Computed values

r2SCAN+rVV10 predicts that rock-salt RbH (Fm-3m) (remark: without LO-TO splitting) has a highest zone-center phonon frequency of 469 cm⁻¹.
r2SCAN+U predicts that SrCaCrF7 (Pnma) (remark: without LO-TO splitting) has a highest zone-center phonon frequency of 606 cm⁻¹.
r2SCAN+rVV10 predicts that AmOBr (P4/nmm) (remark: without LO-TO splitting) has a highest zone-center phonon frequency of 430 cm⁻¹.
DFT-r2SCAN gives SrMgZnF6 (P-31c) (remark: without LO-TO splitting) a highest zone-center phonon frequency of 524 cm⁻¹.
DFT-r2SCAN predicts that ScZr6N8 (Fm-3m) (remark: without LO-TO splitting) has a highest zone-center phonon frequency of 605 cm⁻¹.
DFT-r2SCAN gives Ba2LaBiO6 (I4/m) (remark: has imaginary modes; without LO-TO splitting) a highest zone-center phonon frequency of 655 cm⁻¹.
r2SCAN+rVV10 predicts that Ba2LaSnS5 (Cmc21) (remark: has imaginary modes; without LO-TO splitting) has a highest zone-center phonon frequency of 324 cm⁻¹.
DFT-r2SCAN gives Ca4MgAl2Si3O14 (P1) (remark: without LO-TO splitting) a highest zone-center phonon frequency of 1026 cm⁻¹.
r2SCAN+U predicts that Sr2MnNbO6 (I4/mmm) (remark: has imaginary modes; without LO-TO splitting) has a highest zone-center phonon frequency of 850 cm⁻¹.
DFT-r2SCAN gives HgAl2S4 (Fd-3m) (remark: without LO-TO splitting) a highest zone-center phonon frequency of 433 cm⁻¹.
r2SCAN+U gives infinite-layer SrFeO2 (remark: without LO-TO splitting) a highest zone-center phonon frequency of 520 cm⁻¹.
r2SCAN+rVV10 gives BaAuVTe3 (P2_1/m) (remark: has imaginary modes; without LO-TO splitting) a highest zone-center phonon frequency of 197 cm⁻¹.
r2SCAN+rVV10 predicts that BaAg2Te2 (Pnma) (remark: without LO-TO splitting) has a highest zone-center phonon frequency of 149 cm⁻¹.
r2SCAN+rVV10 predicts that Gd6NiTe2 (P-62m) (remark: without LO-TO splitting) has a highest zone-center phonon frequency of 143 cm⁻¹.
DFT-r2SCAN predicts that CaY2ZrO6 (R3) (remark: without LO-TO splitting) has a highest zone-center phonon frequency of 631 cm⁻¹.
DFT-r2SCAN predicts that Bi2O2Se (I4/mmm) (remark: without LO-TO splitting) has a highest zone-center phonon frequency of 433 cm⁻¹.